DFT results

Task: estimate the r2SCAN on r2SCAN+rVV10 geometries result for the reaction Si-O + H2O → Si-OH + H-O of one molecule with one Si-O bond in amorphous phase of Si₂N₂O (for the bond with the lowest-energy transition state found) (remark: barely checked against measurements; a learned potential made the glass; probably about 0.2 eV too low, to judge by coupled cluster on molecules; the attacked bond doesn't fully break).
Answer: activation barrier ΔE‡ referenced to the molecule's most stable precursor state at the bond 0.55 eV

Task: estimate the r2SCAN meta-GGA result for an O atom (bonded to 2 In and 1 Ga; 3.02 Å from the defect) at an O vacancy holding two H (charge +2; as one H on metal and a hydroxyl; the missing O was bonded to 2 In and 2 Zn; nearest metals Zn at 1.9 Å, Zn at 2.0 Å, In at 2.3 Å, In at 2.7 Å and Ga at 3.5 Å) in amorphous InGaZnO₄ with a low mass density of 5.24 g cm⁻³ (remark: not checked against measurements; a learned potential made the glass; without the cell's charged background, about 0.2 eV higher per unit of positive charge; with the core hole its sign may differ).
Answer: initial-state oxygen 1s core-electron binding energy minus its mean value in the film without defects 0.44 eV and ΔE_B(O 1s, initial state) with respect to the same site in the defect-free cell 0.17 eV

Q: What does RPBE give for CuAu-type LiBi (remark: not checked against measurements)?
A: The (ħω_p,a)² is 81.1 eV² and the ħ²ω_p² (Drude, E ∥ c) is 33.3 eV².

Q: What does RPBE//rev-vdW-DF2 give for the dissociation of adsorbed CH₃CH into adsorbed CH₂CH and H on Ru(101̄5) (remark: not checked against measurements)?
A: The reaction energy for separately adsorbed reactants and products is 0.06 eV.

Task: estimate the detailed balance with unit sticking on optB88-vdW//rev-vdW-DF2 result for surface-bound CH₃C(CH₃)C(CH₃)CH₃ on aluminum-terminated RuAl(100) (remark: the same calculation in rev-vdW-DF2 missed its lab check on binding energies).
Answer: common logarithm of the desorption rate coefficient k_des in s⁻¹ at 200 °C 10.8, common logarithm of the desorption rate coefficient k_des in s⁻¹ at 300 °C 12.3 and common logarithm of the desorption rate coefficient k_des in s⁻¹ at 400 °C 13.2

Task: estimate the rev-vdW-DF2 result for subsurface interstitial F under the stepped Mo(321) surface (the most weakly bound atom of an adsorbed layer of 5.4 F atoms/nm² (3 per cell), with the others left on the surface, most stable site up to 2.15 Å deep).
Answer: F z-coordinate relative to the top atoms of the clean slab (positive towards vacuum) -2.20 angstrom, shortest F–Mo distance 2.05 angstrom, distance d_F–F to the nearest neighbouring F of the overlayer 4.73 angstrom and QTAIM charge of F -0.82 e

Task: estimate the optB88-vdW//rev-vdW-DF2 result for the reaction IrCp(CO)2* → IrCp(CO)* + CO* on Al/Ir-terminated IrAl(110) (remark: the same calculation in rev-vdW-DF2 missed its lab check).
Answer: activation energy from the adsorbed reactant 0.23 eV and transition-state level on the energy profile, with the gas-phase reactant as zero -2.53 eV

Task: estimate the r2SCAN+rVV10 result for one Mo atom on free-standing pristine monolayer 1H-WS2 (at the transition state for passing through).
Answer: atom-to-midplane distance of the sheet 0.06 angstrom, atoms-in-molecules (AIM) charge on Mo 1.00 e, local magnetic moment on the Mo atom from Hirshfeld partitioning 0.00 μB, net spin magnetization 0 μB, r_min(Mo–S) 2.37 angstrom and r_min(Mo–W) 2.44 angstrom

Task: estimate the transition-state theory on r2SCAN+rVV10 result for the reaction Ru(EtCp)(NC4H4) → C11H12NRu* + H* (by C-H scission; Ru(EtCp)(NC4H4) = (ethylcyclopentadienyl)(pyrrolyl)ruthenium) on pristine Co(0001) (cell footprint 0.84 nm², gas pressure set to 10 Pa) (remark: this method missed its lab check on sticking probabilities; a higher saddle may lie on the way; crowded by its periodic images; with estimated vibrations).
Answer: log10(k_rev/s⁻¹) at 250 °C 6.8 and log10 of the reaction probability per impingement at T = 250 °C 0.0

Task: estimate the HSE06 at r2SCAN's lattice result for the complex formed by Mg incorporated on the Si sublattice and Al incorporated on the Si sublattice in alpha-quartz SiO₂ (P3₂21) (charge state -1, C1 symmetry).
Answer: mean Al–O distance (defect Al to 3 O neighbours) 1.708 angstrom and O-O bond distance at the defect site 1.478 angstrom

Task: estimate the CCSD(T)//ωB97X-D3(BJ) result for the dissociation of SOBr into SO and Br in the gas phase (remark: not checked against measurements).
Answer: BDE at 0 K 1.72 eV

Task: estimate the r2SCAN meta-GGA result for the complex formed by a Cl interstitial defect and a Ge substitutional in diamond cubic Si (charge +1, C1 symmetry, local vibrational mode: the only one, an asymmetric Si-Cl-Si stretch) (remark: may depend on the cell's size and k-points).
Answer: harmonic vibrational wavenumber 533 1/cm and harmonic wavenumber (³⁷Cl in place of ³⁵Cl at the defect's Cl) 531 cm-1